Computed values

Crystal	Case	Method	Remark	Bond dissociation energy at 0 K [eV]
IrFCl → IrF + Cl (gas phase)	-	r2SCAN-D4//ωB97X-D3(BJ)	not checked against measurements; includes a large, rough spin-orbit shift	4.27
In(SH)(g) dissociating to In(g) and SH(g)	-	ωB97M-V//ωB97X-D3(BJ)	not checked against measurements	3.19
ReS₃ → ReS₂ + S (gas phase)	-	PBE0-D3(BJ)//ωB97X-D3(BJ)	not checked against measurements	4.90
gas-phase dissociation NHSiMe3 → (CH3)3SiN + H	parent molecule: trimethylsilylaminyl radical	ωB97M-V//ωB97X-D3(BJ)	not checked against measurements	4.07
AlCl₃(OH₂) → AlCl₃ + H₂O (gas phase)	-	PBE0-D3(BJ)//ωB97X-D3(BJ)	not checked against measurements	1.11
the gas-phase dissociation BCl(OEt) → B(OEt) + Cl	-	r2SCAN-D4//ωB97X-D3(BJ)	not checked against measurements	3.54
HOCH₂CH₂OH → CH₂OH + CH₂OH (gas phase)	parent molecule: ethylene glycol	B2GP-PLYP-D3(BJ)//ωB97X-D3(BJ)	not checked against measurements	3.49
gas-phase dissociation RhCp(C2H4) → Rh(C2H4) + Cp	-	PBE0-D3(BJ)//ωB97X-D3(BJ)	not checked against measurements	3.14
gas-phase dissociation Pd(allyl)H → Pd(allyl) + H	-	PBE0-D3(BJ)//ωB97X-D3(BJ)	not checked against measurements	2.66
gas-phase dissociation SiH2(iPr) → SiH(iPr) + H	-	CCSD(T)//ωB97X-D3(BJ)	not checked against measurements	2.88
the gas-phase dissociation PtOF → PtF + O	-	CCSD(T)//ωB97X-D3(BJ)	not checked against measurements; a ground state's spin is unsure	4.35
TeCl₄ → TeCl₃ + Cl (gas phase)	-	PBE0-D3(BJ)//ωB97X-D3(BJ)	not checked against measurements	2.47